Calculated properties

Q: What does HSE give for an O vacancy with added N near the interface of amorphous SiO2 on amorphous InGaZnO4 (0.3 Å into the amorphous SiO2 from interface 1) (remark: one site in one model; a nearby site is lower; a lower state of another sort isn't counted; the passivant doesn't stay bonded at the defect; includes a wider rearrangement of the stack; an unsure charge correction; its depth differs with its charge; not checked against measurements)?
A: The passivation reaction energy (negative if exothermic) exchanging atoms with N2 molecules (Fermi level at mid-gap of amorphous InGaZnO4) is -0.01 eV and the passivation reaction energy (negative if exothermic) from NH3, releasing 3/2 H2 (Fermi level at mid-gap of amorphous InGaZnO4) is 1.10 eV.